First-principles data

Calculations on Sc2Pd2Pb [P4/mbm] with DFT-r2SCAN yield a density of states within about 0.4 eV of the Fermi level of 0.476 states/eV per atom, a shear modulus (Hill average) of 34.83 GPa, a Young's modulus (Hill average) of 93.92 GPa, an elastic constant C11 of 155.8 GPa, an elastic constant C12 of 83.94 GPa and an elastic constant C13 of 77.58 GPa. With SevenNet-l3i5 (machine-learned potential), we obtain for Zn3Fe3Sc6B2C [C2/m] (remark: doubtful: the cell and its end members may not have kept one structure) an energy of mixing from Sc2FeZnC and Sc2FeZnB in the P4/mmm structure of -3.682 meV/atom. With DFT-r2SCAN, we obtain for Mo2W5 [R-3m] a lattice constant a of 4.475 Å and a lattice constant c of 19.17 Å. With MACE-MPA-0 (machine-learned potential), we obtain for the (100) surface of Ga3Al2N2P3 [I-4m2] (3.6 Å film) (remark: doubtful: the cells may differ in a second way, such as a distortion that only some of them made, so their differences needn't come from the stated change) a surface energy of 0.64 J/m². Calculations on LaRb3Cl6 [R-3] with HSE12s yield a theoretical widest gap near the Fermi level of 6.718 eV and a theoretical gap between filled and empty levels of 6.718 eV. Calculations on a zirconium-for-vanadium substitution in V2Ti2GeSi [P4mm] (site fraction 1/8) with r2SCAN+SOC yield a density of states within about 0.4 eV of the Fermi level of 0.599 states/eV per atom. Calculations on a neutral Se vacancy (next to 1 Cd and 3 Hg) in Cd3Hg2Se2Te3 [Cm] (30-atom cell) with DFT-r2SCAN yield a mean outward shift of the defect site's first shell of neighbours of -0.130 Å and a largest shift of a host atom of 2.127 Å. With DFT-PBEsol, we obtain for BaSr4O5 [C2/m] a lowest optical phonon at the zone centre (negative if imaginary) of 77.17 cm⁻¹.